{"formula": "CaMg2F6", "sg": "C2/m", "xc": "DFT (r2SCAN)", "averaged Ca self-IFC [N/m]": 134, "averaged Mg self-IFC [N/m]": 215, "averaged F self-IFC [N/m]": 117}
{"formula": "Na2GeS3", "sg": "P21/c", "xc": "DFT (r2SCAN)", "averaged Na self-IFC [N/m]": 28, "averaged Ge self-IFC [N/m]": 270, "averaged S self-IFC [N/m]": 125}
{"formula": "NaZnSiO3(OH)", "sg": "P212121", "xc": "DFT (r2SCAN)", "averaged Na self-IFC [N/m]": 40, "averaged Zn self-IFC [N/m]": 197, "averaged H self-IFC [N/m]": 200, "averaged Si self-IFC [N/m]": 746, "averaged O self-IFC [N/m]": 325}
{"formula": "V5Ge3", "sg": "P63/mcm", "xc": "DFT (r2SCAN)", "averaged V self-IFC [N/m]": 171, "averaged Ge self-IFC [N/m]": 205}